Simulation summary

| Compound | Space group | Functional | Result |
|---|---|---|---|
| PbTaSe2 | P-6m2 | r²SCAN | first-neighbor distance r(Ta–Se) 2.60 angstrom; Pb–Pb nearest-neighbor distance 3.47 angstrom |
| Ti2RuPt | P4/mmm, no. 123 | r²SCAN | first-neighbor distance r(Ti–Ru) 2.68 angstrom; first-neighbor distance r(Ti–Pt) 2.71 angstrom |
| Ba2InF7 | P21/c, no. 14 | r²SCAN | first-neighbor distance r(In–F) 2.11 angstrom; first-neighbor distance r(Ba–F) 2.58 angstrom |
| Hf4GaC2As | P-6m2, no. 187 | r²SCAN | first-neighbor distance r(Hf–C) 2.30 angstrom; first-neighbor distance r(Hf–As) 2.72 angstrom; first-neighbor distance r(Hf–Ga) 2.92 angstrom |
| Ni3Te2 | C2/m, no. 12 | r2SCAN+rVV10 | Ni–Ni nearest-neighbor distance 2.42 angstrom; first-neighbor distance r(Ni–Te) 2.49 angstrom |
| Ba3Sr6Mg | P21/m, no. 11 | r²SCAN | first-neighbor distance r(Sr–Mg) 3.51 angstrom; first-neighbor distance r(Ba–Mg) 4.16 angstrom; Sr–Sr nearest-neighbor distance 4.21 angstrom; first-neighbor distance r(Ba–Sr) 4.23 angstrom |
| Ti4AlCN2 | P63/mmc, no. 194 | r²SCAN | first-neighbor distance r(Ti–N) 2.07 angstrom; first-neighbor distance r(Ti–C) 2.13 angstrom; first-neighbor distance r(Ti–Al) 2.82 angstrom |
| K3Li2CuF9 | P-3m1 | r²SCAN | first-neighbor distance r(Cu–F) 1.87 angstrom; first-neighbor distance r(Li–F) 1.93 angstrom; first-neighbor distance r(K–F) 2.76 angstrom |
| Ca2ScRhO6 | P21/c, no. 14 | r²SCAN | first-neighbor distance r(Rh–O) 1.95 angstrom; first-neighbor distance r(Sc–O) 2.07 angstrom; first-neighbor distance r(Ca–O) 2.33 angstrom |
| Al7Se10 | R32 | r2SCAN+rVV10 | first-neighbor distance r(Al–Se) 2.33 angstrom |
| HfZrInC | P-6m2, no. 187 | r²SCAN | first-neighbor distance r(Hf–C) 2.26 angstrom; first-neighbor distance r(Zr–C) 2.31 angstrom; first-neighbor distance r(Hf–In) 3.14 angstrom; first-neighbor distance r(Zr–In) 3.17 angstrom |
| La4Au9Al13 | P-6m2, no. 187 | r²SCAN | first-neighbor distance r(Au–Al) 2.55 angstrom; first-neighbor distance r(La–Au) 3.23 angstrom |
| Ba3Sr5Cu5Co3O24 | P1, no. 1 | r2SCAN+U | first-neighbor distance r(Co–O) 1.80 angstrom; first-neighbor distance r(Cu–O) 1.91 angstrom; first-neighbor distance r(Sr–O) 2.62 angstrom; first-neighbor distance r(Ba–O) 2.71 angstrom |
| ThRuSi3 | I4mm, no. 107 | r²SCAN | first-neighbor distance r(Ru–Si) 2.35 angstrom; first-neighbor distance r(Th–Si) 3.08 angstrom |
| NpVI6 | P-31m, no. 162 | r2SCAN+U+rVV10 | first-neighbor distance r(V–I) 2.86 angstrom; first-neighbor distance r(Np–I) 3.00 angstrom |
| FeNi4Al5 | P4/mmm, no. 123 | r²SCAN | first-neighbor distance r(Ni–Al) 2.47 angstrom; first-neighbor distance r(Fe–Al) 2.55 angstrom |
| LaCrWO6 | P-31c | r2SCAN+U | first-neighbor distance r(W–O) 1.92 angstrom; first-neighbor distance r(Cr–O) 1.98 angstrom; first-neighbor distance r(La–O) 2.45 angstrom |
| HfTi2Ni2Pd2As4 | Pm | r²SCAN | first-neighbor distance r(Ni–As) 2.34 angstrom; first-neighbor distance r(Pd–As) 2.49 angstrom; first-neighbor distance r(Ti–As) 2.49 angstrom; first-neighbor distance r(Hf–As) 2.70 angstrom |
| CsFe2As2 | I4/mmm, no. 139 | r²SCAN | first-neighbor distance r(Fe–As) 2.43 angstrom; first-neighbor distance r(Cs–As) 3.72 angstrom |
| RhPd2Pt | P4/mmm | r²SCAN | Pd–Pd nearest-neighbor distance 2.74 angstrom; first-neighbor distance r(Rh–Pt) 2.74 angstrom |
| Sc3MnNi8 | R3m, no. 160 | r²SCAN | Ni–Ni nearest-neighbor distance 2.39 angstrom; first-neighbor distance r(Sc–Ni) 2.72 angstrom; first-neighbor distance r(Mn–Ni) 2.76 angstrom |
| TlAgMg2S4 | I-42m, no. 121 | r²SCAN | first-neighbor distance r(Mg–S) 2.45 angstrom; first-neighbor distance r(Tl–S) 2.55 angstrom; first-neighbor distance r(Ag–S) 2.56 angstrom |
| Sc5ZnSn3 | P63/mcm, no. 193 | r²SCAN | first-neighbor distance r(Sc–Zn) 2.77 angstrom; first-neighbor distance r(Sc–Sn) 2.93 angstrom; Sc–Sc nearest-neighbor distance 3.07 angstrom |
| Sr4SnTe5 | I4, no. 79 | r2SCAN+rVV10 | first-neighbor distance r(Sn–Te) 3.02 angstrom; first-neighbor distance r(Sr–Te) 3.31 angstrom |
| La6Co13In | I4/mcm, no. 140 | r²SCAN | Co–Co nearest-neighbor distance 2.36 angstrom; first-neighbor distance r(La–Co) 3.05 angstrom; first-neighbor distance r(La–In) 3.41 angstrom |
| Ni5Cu2Sn | I4/mmm, no. 139 | r²SCAN | first-neighbor distance r(Ni–Cu) 2.45 angstrom; Ni–Ni nearest-neighbor distance 2.58 angstrom; first-neighbor distance r(Ni–Sn) 2.58 angstrom |
| LiErSn | P63mc, no. 186 | r²SCAN | first-neighbor distance r(Li–Sn) 2.69 angstrom; first-neighbor distance r(Li–Er) 3.08 angstrom |
| ZrAgZn | C2/m, no. 12 | r²SCAN | Zn–Zn nearest-neighbor distance 2.49 angstrom; first-neighbor distance r(Ag–Zn) 2.64 angstrom; first-neighbor distance r(Zr–Zn) 2.84 angstrom |
| CaMn2(P2O7)2 | P1, no. 1 | r2SCAN+U | first-neighbor distance r(P–O) 1.45 angstrom; first-neighbor distance r(Mn–O) 1.85 angstrom; first-neighbor distance r(Ca–O) 2.18 angstrom |
| Hf2Cr4Ge3C3 | C2/c, no. 15 | r²SCAN | first-neighbor distance r(Cr–C) 2.03 angstrom; first-neighbor distance r(Hf–C) 2.23 angstrom; first-neighbor distance r(Cr–Ge) 2.64 angstrom |
| Mg3RhPd2 | P4/mmm, no. 123 | r²SCAN | first-neighbor distance r(Mg–Rh) 2.67 angstrom; first-neighbor distance r(Mg–Pd) 2.72 angstrom |
| Zr3IrGa3 | Cmcm, no. 63 | r²SCAN | Ga–Ga nearest-neighbor distance 2.46 angstrom; first-neighbor distance r(Ir–Ga) 2.50 angstrom; first-neighbor distance r(Zr–Ga) 2.74 angstrom |